Calculated properties

Li2SiO3 [Cmc21], Cd substituting for Li, 1 in 12 by DFT-r2SCAN => calculated widest gap near the Fermi level 4.114 eV, calculated gap between filled and empty levels 0.000 eV
diaspore (HAlO2) [Pnma], (110) facet, slab thickness = 6.9 Å by DFT-HSE06 => calculated band gap 4.79 eV
Ba2AlTaO6 [Fm-3m] by revPBE => formation energy -2.81 eV/atom
Ta2NbSi6 [C222] by WC (remark: doubtful: it includes the strain energy of another functional's geometry) => energy of mixing from TaSi2 and NbSi2 in the P6222 structure -1.170 meV/atom
ScAlN2 [Pmmn], (010) facet, slab thickness = 8.7 Å by DFT-PBEsol => ionization energy 4.02 eV
ZnSiP2 [R3m], (11-20) facet, slab thickness = 7.5 Å by DFT-PBEsol => calculated smallest direct gap 0.857 eV; vs measured: bulk ZnSiP2 (I-42d): smallest direct gap 3.03 eV (80 K, thermoreflection)
YNbSe4 [P2/m], ultrathin sheet, 2 monolayers by vdW-DF (remark: doubtful) => density of states within about 0.2 eV of the Fermi level 0.164 states/eV per atom
Cr2TiS4 [C2/m] by DFT-PBEsol => net magnetic moment 0.84 μB/atom
AuCuSb2, (10-10)-oriented slab, around 11 angstroms thick, outermost antimony swapped out for lead by PBE+D3 => density of states within about 0.2 eV of the Fermi level 0.311 states/eV per atom
As2Se3 [C2/m], ultrathin sheet, 1L by DFT-HSE06 => ionization energy 5.51 eV
cubic Hf3N4 [I-43d], neutral N interstitial, 28-atom cell by DFT-PBE => net spin moment of the cell 0.999 μB, largest spin moment on one atom 0.245 μB
Cu3Au-type Cu3Pt, rhodium on the copper site (Rh(Cu)), 1/24 substitution by PET-OMat-S (machine-learned potential) => substitution energy 0.63 eV
Cs2CdHgF6 [Fm-3m] by PBE0 => calculated band gap 4.35 eV
Nb3NiZn [I4mm], (110) facet, slab thickness = 9.3 Å by DFT-PBE => density of states within about 0.2 eV of the Fermi level 0.873 states/eV per atom
TiGeO4 [P21/c], (001) surface, 9.8 Å film by optB88-vdW (remark: doubtful: it includes the strain energy of another functional's geometry) => surface energy 1.33 J/m2
WPt [P4/mmm], (101) facet, slab thickness = 11.4 Å by DFT-r2SCAN => work function 5.26 eV